compound & space group & system & functional & remark & result & experimental value \\
\hline
LuCu$_2$Li & Fm$\bar{3}$m & same cell size and shape as LuCu$_2$In & PBEsol & - & density of states within about 0.2 eV of the Fermi level 0.684 states/eV per atom; mean Fermi velocity 5.433 10⁵ m/s & - \\
NbSn2S5Se & P3m1 & - & r2SCAN & - & density of states within about 0.2 eV of the Fermi level 0.276 states/eV per atom & - \\
WRuP$_2$ & Pmn2$_1$ & - & PBEsol & - & density of states within about 0.2 eV of the Fermi level 0.608 states/eV per atom & - \\
Hf2S3Se & P3m1 & - & PBE+D3(BJ) & doubtful & density of states within about 0.2 eV of the Fermi level 0.117 states/eV per atom & - \\
HfSi$_2$C$_2$Sn & Imm2 & - & PBEsol & - & density of states within about 0.2 eV of the Fermi level 0.197 states/eV per atom & - \\
TaN & F$\bar{4}$3m & same cell size and shape as HfN & r2SCAN & - & density of states within about 0.2 eV of the Fermi level 0.675 states/eV per atom; mean Fermi velocity 3.657 10⁵ m/s & - \\
RhAl & P6$_3$/mmc & - & LDA & - & density of states within about 0.2 eV of the Fermi level 0.598 states/eV per atom & - \\
Pt$_3$TeSe$_5$ & P3m1 & biaxially strained by +2.4% in the (0001) plane & LDA & doubtful & density of states within about 0.2 eV of the Fermi level 0.365 states/eV per atom & - \\
NbW2Mo & Pmmm & +3.38% shear strain between [100] and [001] & RPBE & - & density of states within about 0.2 eV of the Fermi level 0.434 states/eV per atom; mean Fermi velocity 7.322 10⁵ m/s; energy relative to the unstrained cell 5.225 meV/atom; shear stress 3.026 GPa & - \\
Cr3Si-type Ta$_3$Si & - & - & PBEsol & - & density of states within about 0.2 eV of the Fermi level 1.051 states/eV per atom & - \\
HfTaTi$_2$Si$_4$ & Pmmm & - & WC & - & density of states within about 0.2 eV of the Fermi level 0.583 states/eV per atom & - \\
Ba2LaIrO6 & Fm-3m & - & WC & - & density of states within about 0.2 eV of the Fermi level 0.392 states/eV per atom; spin polarisation near the Fermi level -74.64 %; largest spin moment on one atom 0.979 μB & - \\
Hf$_2$TiWSi$_4$ & Pmmm & P = 12 GPa & r2SCAN & - & density of states within about 0.2 eV of the Fermi level 0.470 states/eV per atom & - \\
Nb2CAs MAX phase & P63/mmc & -1.5% biaxial strain in the (0001) plane & PBEsol & - & density of states within about 0.2 eV of the Fermi level 0.379 states/eV per atom; energy relative to the unstrained cell 5.943 meV/atom; mean in-plane stress, positive in tension -4.162 GPa & - \\
Ti$_2$MnFe & P4/mmm & biaxially strained by +1.5% in the (001) plane & r2SCAN & doubtful & density of states within about 0.2 eV of the Fermi level 0.699 states/eV per atom; mean Fermi velocity 3.611 10⁵ m/s; spin polarisation near the Fermi level -55.62 %; largest spin moment on one atom 1.641 μB & - \\
fcc Au & - & P = 4 GPa & PW91 & - & density of states within about 0.2 eV of the Fermi level 0.276 states/eV per atom; mean Fermi velocity 13.63 10⁵ m/s; Drude plasma energy (mean over directions) 9.091 eV; resistivity times mean free path, ρλ (mean over directions) 8.223 10⁻¹⁶ Ω m² & Au (Fm-3m) at ambient pressure: plasma energy = 8.7 eV \\
TiPdNi$_2$Si$_4$ & Pm & biaxially strained by -2% in the (001) plane & LDA & - & density of states within about 0.2 eV of the Fermi level 0.554 states/eV per atom; energy relative to the unstrained cell 5.424 meV/atom; mean in-plane stress, positive in tension -3.355 GPa & - \\
RuPd$_2$NiGe$_2$ & P$\bar{4}$m2 & - & PBE & - & density of states within about 0.2 eV of the Fermi level 0.788 states/eV per atom & - \\
WRuIrCo & Pmmm & - & PBE & - & density of states within about 0.2 eV of the Fermi level 0.517 states/eV per atom; mean Fermi velocity 4.743 10⁵ m/s & - \\
IrAuRuAl & Pmmm & at 9 GPa & PBEsol & - & density of states within about 0.2 eV of the Fermi level 0.760 states/eV per atom; mean Fermi velocity 4.165 10⁵ m/s & - \\
PbHgSeTe & R3m & at 1.5 GPa & LDA & - & density of states within about 0.2 eV of the Fermi level 0.295 states/eV per atom; mean Fermi velocity 6.670 10⁵ m/s & - \\
FeCo$_3$PtNi$_3$ & P$\bar{4}$m2 & - & vdW-DF-cx & - & density of states within about 0.2 eV of the Fermi level 1.150 states/eV per atom; spin polarisation near the Fermi level -58.10 %; largest spin moment on one atom 2.621 μB & - \\
hcp Re & - & - & WC & - & density of states within about 0.2 eV of the Fermi level 0.791 states/eV per atom & - \\
NbWS$_2$Se$_2$ & - & sheet, in-plane ε$_{xx}$ = ε$_{yy}$ = +1.5% & PBEsol & - & density of states within about 0.2 eV of the Fermi level 0.497 states/eV per atom & - \\